## amorphous InGaZnO_x (In/Ga/Zn molar ratio 10/1/1), O atom (of a hydroxyl; neighbours In at 2.16 Å (which has 6 O), In at 2.16 Å (6 O), Zn at 2.39 Å (5 O); H at 0.985 Å; 0.98 Å from the defect) at interstitial H (charge +1; as a hydroxyl; nearest metals Zn at 2.2 Å, In at 2.5 Å, In at 2.6 Å, In at 2.7 Å and In at 2.9 Å)
r2SCAN ΔSCF results
remark: a learned potential made the glass; without the cell's charged background, about 0.2 eV higher per unit of positive charge
core-level O 1s binding-energy shift (relative to its element's mean in the defect-free film): 0.99 eV

## amorphous InGaZnO₄ with a low mass density of 5.24 g cm⁻³, O atom (of a hydroxyl; neighbours Ga at 1.85 Å (which has 4 O), Zn at 2.04 Å (3 O); H at 0.984 Å; 0.98 Å from the defect) at interstitial H (charge -1; as a hydroxyl; nearest metals Ga at 2.3 Å, Zn at 2.6 Å, Ga at 2.7 Å, Ga at 3.0 Å and In at 3.6 Å)
HSE06 ΔSCF on r2SCAN geometries results
remark: a learned potential made the glass; metals trap two of the electrons, and in HSE06 such forms are almost never as stable as charge +1; without the cell's charged background, about 0.2 eV higher per unit of positive charge
core-level O 1s binding-energy shift (relative to its element's mean in the defect-free film): 1.55 eV

## nitrided SiO₂/Si(001), O atom (bonded to 2 Si at 1.62 to 1.63 Å with an angle of 129°; 3.4 Å from the defect's centre; 2.0 Å into the amorphous SiO2 from the interface) at a Si dangling bond (backed by three Si) with added F (charge 0; 0.6 Å into the Si from the interface) in a stack
r2SCAN ΔSCF on HSE06 geometries results
remark: atoms' shifts narrowly missed their lab check; one small model of the interface
core-level O 1s binding-energy shift (relative to the same atom without the defect): -0.09 eV

## amorphous InGaZnO_x (In/Ga/Zn molar ratio 1/1/2), O atom (neighbours Ga at 1.85 Å (which has 4 O), Zn at 1.99 Å (4 O), Zn at 2.04 Å (4 O), Zn at 2.22 Å (4 O); 2.37 Å from the defect) at interstitial H (charge -1; as H on metal; nearest metals Zn at 1.7 Å, In at 1.9 Å, Zn at 2.3 Å, Zn at 2.9 Å and Ga at 3.1 Å)
r2SCAN ΔSCF results
remark: not checked against measurements; a learned potential made the glass; usually not the lowest form at this charge; includes a lasting rearrangement of the glass; without the cell's charged background, about 0.2 eV higher per unit of positive charge
core-level O 1s binding-energy shift (relative to its element's mean in the defect-free film): -0.20 eV

## amorphous InGaZnO_x (In/Ga/Zn molar ratio 1/3/6), O atom (of a hydroxyl; neighbours Zn at 1.98 Å (which has 4 O), In at 2.13 Å (5 O); H at 0.970 Å; 0.97 Å from the defect) at an O vacancy holding two H (charge +2; as one H on metal and a hydroxyl; the missing O was bonded to 1 Ga and 3 Zn; nearest metals Ga at 1.8 Å, Zn at 2.1 Å, Zn at 2.3 Å, Zn at 2.8 Å and Zn at 3.3 Å)
HSE06 ΔSCF on r2SCAN geometries results
remark: a learned potential made the glass; the structure isn't a minimum in HSE06; without the cell's charged background, about 0.2 eV higher per unit of positive charge
core-level O 1s binding-energy shift (relative to its element's mean in the defect-free film): 1.18 eV

## α-quartz SiO2 (P3221), P on Si's site next to Sn on Si's site, charge +1, atom: O with 1 P at 1.52 Å and 1 Sn at 1.98 Å, 1.5 Å from the defect
HSE06 ΔSCF on r2SCAN geometries results
remark: such values missed their lab check
core-level O 1s binding-energy shift (relative to the perfect crystal): 1.87 eV

## a-HfO₂/1L-MoS₂ heterostructure, O atom (bonded to 2 Hf at 1.99 to 2.02 Å with an angle of 153°; 1.7 Å from the defect's centre; 2.4 Å into the amorphous HfO2 from the interface) at an O vacancy (charge +2; 2.1 Å into the amorphous HfO2 from the interface) in a stack
HSE06 ΔSCF on HSE06+D3(BJ) geometries results
remark: atoms' shifts narrowly missed their lab check; one small model of the interface; not converged with the cell's size
core-level O 1s binding-energy shift (relative to the mean line inside the amorphous HfO2 without the defect): 0.21 eV

## amorphous InGa₃Zn₂O₈ capped with amorphous Al₂O₃, O atom (bonded to 1 Al at 1.75 Å, 1 Ga at 1.85 Å and 1 Zn at 1.97 Å; 3.9 Å from the defect's centre; 0.2 Å into the amorphous InGa3Zn2O8 from the interface) at an O vacancy with added 2 H (charge +2; 0.9 Å into the amorphous InGa3Zn2O8 from the interface) in a stack
r2SCAN ΔSCF on HSE06 geometries results
remark: atoms' shifts narrowly missed their lab check; one small model of the interface; includes a wider rearrangement of the stack
core-level O 1s binding-energy shift (relative to the same atom without the defect): 0.05 eV